formula; space group; case; functional; remark; result
C4H9NO4Se; Pc; at 1 GPa; rVV10; -; hole mass (harmonic mean over directions) 1.926 m_e
V2GaC MAX phase; -; (0001) biaxial strain, ε∥ = +2%, ε⊥ = 0; rev-vdW-DF2; -; density of states within about 0.2 eV of the Fermi level 0.596 states/eV per atom
Ag2P2S7; C2/m; -; r2SCAN; -; volume 22.7 Å³/atom
Sc2Ag; I4/mmm; cell parameters taken from Ti2Ag; r2SCAN; -; "density of states within about 0.2 eV of the Fermi level 1.579 states/eV per atom; mean Fermi velocity 2.633 10⁵ m/s"
Ta2NbS6; P-31m; -; MS0; doubtful: it includes the strain energy of another functional's geometry; formation energy -0.99 eV/atom
LiSc2NbO6; R3; -; HSE06+BSE; -; "binding energy of the lowest direct exciton 1.144 eV; energy of the lowest bright exciton 4.694 eV; onset of strong absorption (10 per μm) 4.621 eV; reflectance at 589 nm 14.04 %; refractive index at 589 nm 2.199"
Al4Zr2C5; R-3m; (10-10) biaxial strain, ε∥ = +1.5%, ε⊥ = 0; vdW-DF2; -; computed band gap 0.00 eV
Ga2SeTe2; Imm2; ε_[100] = +2.25%, uniaxial; PBEsol; doubtful; electron effective mass 0.11 m_e
ZrSeTe; C2/m; -; r2SCAN+rVV10; -; elastic Debye temperature 206.0 K
Mg3TiRh4; P4/mmm; -; PET-OMAD-S (machine-learned potential); -; lowest optical phonon at the zone centre (negative if imaginary) 124.6 cm⁻¹
Rb2SBr4; I4/mmm; -; AM05; -; volume 39.3 Å³/atom
Nb5Ir7; Pmm2; biaxially strained by +2.4% in the (001) plane; LDA; -; density of states within about 0.4 eV of the Fermi level 0.876 states/eV per atom
GaBiTe; Pnma; -; PBEsol; -; volume 30.1 Å³/atom
Ba2IrAu; R3m; -1.2% biaxial strain in the (0001) plane; LDA; doubtful: the average over energy may be far from the value at the Fermi level itself, and can even change the other way; density of states within about 0.2 eV of the Fermi level 0.732 states/eV per atom
LiHf2N3; P-3m1; -; BEEF-vdW; -; lowest optical phonon at the zone centre (negative if imaginary) 67.73 cm⁻¹
CuBSSe; Cc; biaxially strained by +0.8% in the (100) plane; PBEsol; -; volume 15.3 Å³/atom